Simulation summary

The sulfur interstitial (S_{i}) in palladium (space group Fm-3m) (p(H2S) = p(H2) = 1 bar, assuming no compound formation) was studied in PBEsol on rescaled r²SCAN geometries (remark: not checked against measurements; run without spin, though r2SCAN would give the crystal moments), where its log₁₀ solubility of S (S/host atomic ratio) at 100 °C equals -8.1, its log₁₀ solubility of S (S/host atomic ratio) at 400 °C equals -5.8 and its log₁₀ solubility of S (S/host atomic ratio) at 800 °C equals -4.6.